Crystal & System & Theory & Remark & Result \\
\hline
CH3N(C)CH2CNCH adsorbed on Co(0001) & - & RPBE//rev-vdW-DF2 & the same calculation in rev-vdW-DF2 missed its lab check & formation energy relative to CH4(g), NH3(g) and H2(g) 9.10 eV \\
cyclo[CH2CH2CH2CH2CH2CH2CH2CH] adsorbed on Ir(211) & - & rev-vdW-DF2 & this method missed its lab check & reaction energy of formation from gaseous CH4 and gaseous H2 4.58 eV \\
an O vacancy near the interface of SiO2 on Si(001) (model 2) & 2.5 Å into the amorphous SiO2 from interface 1, at a site bonded to 2 Si, Fermi level at the VBM of Si, against O2 molecules & HISS & one site in one model; not checked against measurements & E_form(q = +2) 8.50 eV; E_form(q = +1) 8.21 eV; E_form(q = 0) 6.34 eV \\
NH2 adsorbed on the Ru(0001) surface with 1.9 preadsorbed Cp ligands per nm² & periodic surface cell of 1.59 square nanometres & optB88-vdW//rev-vdW-DF2 & the same calculation in rev-vdW-DF2 missed its lab check on clean surfaces & reaction energy of formation from gaseous NH3 and gaseous H2 -0.62 eV \\
an interstitial O2 molecule in amorphous In-Zn oxide (In:Zn = 1:2) & at a site beside a void where it rests at charge 0 as a triplet O2 molecule, with O bonded to In at 2.52 Å, In at 2.55 Å, and O bonded to Zn at 2.49 Å, Fermi level at the conduction band minimum, against O2 gas & HSE06 (relaxed in HSE06) & a learned potential made the glass; not checked against measurements, and a related check on crystals missed; without dispersion; one site in one model & E_form, charge state 0 1.71 eV; E_form, charge state -1 0.96 eV \\
Ti(CH2)Cl3 adsorbed on the silicon-terminated (021) face of the C49 polymorph of TiSi2 (a axis shortest, b axis longest) & - & optB88-vdW//rev-vdW-DF2 & the same calculation in rev-vdW-DF2 missed its lab check & E_f (vs. Ti(s), CH4(g), HCl(g), H2(g)) -4.42 eV \\
NiCl adsorbed on the Ni/Si-terminated NiSi(111) surface & - & rev-vdW-DF2 & this method missed its lab check & formation energy with Ni(s), HCl(g) and H2(g) as reference states -1.90 eV \\
O2 interstitial in amorphous Ga-Zn oxide with a cation ratio of Ga:Zn = 2:1 & at a site beside a void where it rests at charge 0 as a triplet O2 molecule, with O bonded to Zn at 2.34 Å, Zn at 2.48 Å, and O bonded to Zn at 2.37 Å, Fermi level at the conduction band minimum, against O2 gas & r²SCAN & a learned potential made the glass; not checked against measurements, and a related check on crystals missed; without dispersion; one site in one model; includes a lasting rearrangement of the glass & E_form, charge state 0 0.53 eV; E_form, charge state -1 -0.65 eV; E_form, charge state -2 -1.18 eV \\
CH3CH2C adsorbate on the Si termination of TiSi(210) (axis convention b < c < a) & - & rev-vdW-DF2 & this method missed its lab check & reaction energy of formation from gaseous CH4 and gaseous H2 2.19 eV \\
interstitial molecular N2 in amorphous In-Ga-Zn-O with In:Ga:Zn of 1:3:2 & at a void-edge site hosting molecular N2 at q = 0, neither N coordinated to a metal, EF = EC, N2 gas reference & HSE06 & a learned potential made the glass; not checked against measurements; without dispersion; one site in one model & E_form, charge state 0 1.03 eV \\
cyclo[CH(Si)CHCHCHCH] adsorbate on the Ru/Si-terminated (110) facet of RuSi (CsCl type) & - & optB88-vdW//rev-vdW-DF2 & the same calculation in rev-vdW-DF2 missed its lab check; some starts fell apart, so it may be short-lived & formation energy relative to SiH4(g), CH4(g) and H2(g) 4.94 eV \\
interstitial molecular N2 in amorphous In-Ga-Zn-O with In:Ga:Zn of 1:1:4 & avg. of sites next to voids, EC − EF = 0, ref. N2(g) & HSE06 (relaxed in HSE06) & a learned potential made the glass; not checked against measurements; without dispersion & E_form, charge state 0 1.20 eV \\
surface-bound BC on silicon-terminated tetragonal MoSi2(112) & - & rev-vdW-DF2 & this method missed its lab check & formation energy relative to BH3(g), CH4(g) and H2(g) 0.86 eV \\
SiHCH3/W(110) & - & r²SCAN+rVV10//rev-vdW-DF2 & the same calculation in rev-vdW-DF2 missed its lab check; some starts fell apart, so it may be short-lived & formation energy relative to CH4(g), SiH4(g) and H2(g) -2.14 eV \\
Mo(CH3)Cl/Mo(110) & - & optB88-vdW//rev-vdW-DF2 & the same calculation in rev-vdW-DF2 missed its lab check & E_f (vs. Mo(s), CH4(g), HCl(g), H2(g)) -1.15 eV \\
Cu(cyclo[CCHCHCHCH])(P(CH3)3) adsorbed on Cu(111) & - & rev-vdW-DF2 & this method missed its lab check & E_f (vs. Cu(s), CH4(g), PH3(g), H2(g)) 6.26 eV \\
a-In-Zn-O (In:Zn = 1:3) containing an F_i defect & site of a threefold-coordinated fluoride anion at charge -1, F bound to Zn at 2.04 and 2.11 Å and In at 2.56 Å, EF at the bottom of the conduction band, ½F2 reference & HSE06 (relaxed in HSE06) & a learned potential made the glass; not checked against measurements; one site in one model & E_form, charge state -1 -3.13 eV \\
an interstitial O2 molecule in amorphous In-Zn oxide (In:Zn = 5:1) & at a site beside a void where it rests at charge 0 as a triplet O2 molecule, with O bonded to no metal, and O bonded to no metal, Fermi level at the conduction band minimum, against O2 gas & HSE06 (relaxed in HSE06) & a learned potential made the glass; not checked against measurements, and a related check on crystals missed; without dispersion; one site in one model; includes a lasting rearrangement of the glass & E_form, charge state -1 0.73 eV \\
oxygen vacancy in amorphous InGaZnO4 & averaged over 3 sites whose O site has 2 In and 1 Ga neighbours, Fermi energy at the CBM, μ taken from ½O2 & HSE06 & a learned potential made the glass; not checked against measurements; some of its traps are shallow in r2SCAN, and may ionise in a larger cell & E_form, charge state 0 3.45 eV \\
Ni(iPr-amd) adsorbed on Ni-terminated δ-Ni2Si(100) (axes b < a < c) & iPr-amd: N,N'-diisopropylacetamidinate & r²SCAN+rVV10//rev-vdW-DF2 & the same calculation in rev-vdW-DF2 missed its lab check & E_f (vs. Ni(s), CH4(g), NH3(g), H2(g)) 5.69 eV \\
cyclo[C(CHCH)CHCHCHCH]* on Al-terminated RuAl(100) & - & r²SCAN+rVV10//rev-vdW-DF2 & the same calculation in rev-vdW-DF2 missed its lab check & reaction energy of formation from gaseous CH4 and gaseous H2 8.43 eV \\
self-trapped-hole peroxide state (q = +2) in a-In-Ga-Zn-O with In:Ga:Zn = 1:4:1 & on atoms within a few Å of an O site at the top of the valence band, originally bonded to Ga at 1.84 Å, Zn at 2.04 Å, Ga at 2.18 Å, In at 2.27 Å, Fermi level at the conduction band minimum, against the perfect film & HISS & a learned potential made the glass; not checked against measurements, and a related check on crystals missed; one site in one model; includes a lasting rearrangement of the glass & E_form, charge state +2 4.63 eV \\
Rh(CH2CHCH) adsorbed on the Al/Rh-terminated RhAl(110) surface & - & r²SCAN+rVV10//rev-vdW-DF2 & the same calculation in rev-vdW-DF2 missed its lab check & formation energy with Rh(s), CH4(g) and H2(g) as reference states 3.86 eV \\
adsorbed SiH2 on the Si-terminated (011) facet of IrSi (axes chosen so that b < a < c) & - & rev-vdW-DF2 & this method missed its lab check; some starts fell apart, so it may be short-lived & reaction energy of formation from gaseous SiH4 and gaseous H2 -1.35 eV \\
hydrogen interstitial near the heterointerface of an amorphous Al2O3 film on amorphous InGa3Zn2O8 & 4.1 Å from interface 2 in a-Al2O3, bonded to 1 O for q = +1 and to 2 Al for q = -1, EF at the VBM of a-InGa3Zn2O8, relative to H2 molecules & HISS & one site in one model; not checked against measurements & E_form(q = +1) -3.63 eV \\
N on O's site in amorphous Ga-Zn oxide (Ga:Zn = 1:5) & at an O site originally bonded to Ga at 1.82 Å, Zn at 1.94 Å, Zn at 2.07 Å, Zn at 2.11 Å, Fermi level at the conduction band minimum, against ½N2 and ½O2 & r²SCAN & a learned potential made the glass; not checked against measurements, and a related check on crystals missed; a single hole may be bound too weakly; one site in one model & E_form, charge state 0 4.59 eV \\
interstitial F in amorphous Ga2O3 & at a site where it rests at charge -1 as a fluoride ion, with F bonded to Ga at 1.95 Å, Ga at 2.00 Å, Fermi level at the conduction band minimum, against ½F2 & HSE06 & a learned potential made the glass; not checked against measurements; one site in one model; includes a lasting rearrangement of the glass & E_form, charge state -1 -3.51 eV \\
CCHCHC adsorbed on Al-terminated θ-CuAl2(001) & - & r²SCAN+rVV10//rev-vdW-DF2 & the same calculation in rev-vdW-DF2 missed its lab check & reaction energy of formation from gaseous CH4 and gaseous H2 6.07 eV \\
interstitial O in amorphous In-Ga oxide (In:Ga = 2:1) & at a site where it rests at charge 0 as a peroxide ion, with O bonded to Ga at 1.88 Å, In at 2.39 Å, and O bonded to Ga at 1.90 Å, In at 2.23 Å, Fermi level at the conduction band minimum, against ½O2 & HISS & a learned potential made the glass; not checked against measurements, and a related check on crystals missed; a single hole may be bound too weakly; one site in one model; a lower form of another sort isn't counted & E_form, charge state -1 0.30 eV \\
interstitial molecular O2 in amorphous In-Ga-Zn-O with In:Ga:Zn of 4:2:3 & at a site beside a void where it rests at charge -1 as a superoxide ion, with O bonded to Zn at 2.10 Å, Zn at 2.17 Å, and O bonded to Zn at 2.05 Å, Zn at 2.48 Å, Fermi level at the conduction band minimum, against O2 gas & HISS & a learned potential made the glass; not checked against measurements, and a related check on crystals missed; without dispersion; one site in one model; includes a lasting rearrangement of the glass & E_form, charge state -1 0.20 eV \\
RhO(acac)(ads) on Rh(211) & acac: acetylacetonate & rev-vdW-DF2 & this method missed its lab check & E_f (vs. Rh(s), CH4(g), H2O(g), H2(g)) 4.11 eV \\
adsorbed Co(CO) on CoSi(100) (mixed Co/Si termination, 13.7 Si/nm² preadsorbed) & periodic surface cell of 1.17 square nanometres & RPBE//rev-vdW-DF2 & the same calculation in rev-vdW-DF2 missed its lab check on clean surfaces & E_f (vs. Co(s), CH4(g), H2O(g), H2(g)) 0.93 eV; ΔE_ads relative to the clean surface (positive = weaker adsorption) -1.04 eV \\